According to rVV10, TaSn4S10 in P-3m1 (+1.6% uniaxial strain along [1-100]) has a lattice constant a of 3.715 Å, a lattice constant c of 29.19 Å, a density of 4.693 g/cm³, a mean distance to the nearest neighbour of 2.594 Å, a shortest distance from S to its first shell of neighbours of 2.552 Å and a longest distance from S to its first shell of neighbours of 2.628 Å.
According to GGA-PBEsol, rhombohedral Li2CdZnP2 in R3m (-1% biaxial strain in the (0001) plane) has a lattice constant a of 4.103 Å, a lattice constant c of 20.45 Å, a density of 4.238 g/cm³, a mean distance to the nearest neighbour of 2.484 Å, a shortest distance from P to its first shell of neighbours of 2.439 Å and a longest distance from P to its first shell of neighbours of 2.692 Å.